2H-SiC, Al substitutional on Si, 1 out of 18 by PBE → a-axis lattice constant 3.099 Å, c 5.098 Å, average bond length at the dopant site (4 nearest neighbors) 1.993 Å, relative variation of the volume per atom 0.915 %
SnSiO₄ (010) [Cmmm, no. 65], t_film = 6.4 Å by PBEsol → mean nearest-neighbour (NN) spacing 1.848 Å, vertical distance between the film's topmost and bottommost nuclei 5.800 Å, shortest interatomic distance 1.733 Å
GeTiO₄ (100) [Cmmm, no. 65], t_film = 6.5 Å by PBE → calculated minimum direct energy gap 2.429 eV
willemite-II Si₃N₄, neutral N vacancy, 28-atom supercell, N-rich conditions by PBE (remark: doubtful: it includes the strain energy of another functional's geometry) → formation energy 5.23 eV
PbSi2N4 [I-42d], Ga substituting for Pb, 1 in 4 by PBE → a-axis lattice constant 6.827 Å, c 7.017 Å, average bond length at the dopant site (4 nearest neighbors) 1.954 Å, relative variation of the volume per atom -3.033 %
4H-Ag (0001), t_film = 4.7 Å by PBE+D3(BJ) (remark: doubtful: the k-mesh, or the interpolation on it, may be too coarse) → work function Φ 4.55 eV; vs measured: Ag (phase not stated): work function = 4.46 eV (average over surfaces)
wurtzite InP (101̄0), t_film = 10.8 Å by r2SCAN → ionization potential (IP) 5.36 eV; vs measured: InP (phase not stated): ionisation energy = 5.69 eV (photothreshold)
MoSeTe [Pnma, no. 62] by PET-OMat-S+D3(BJ) (machine-learned potential) (remark: without LO-TO splitting) → highest optical phonon frequency at Γ 322 cm-1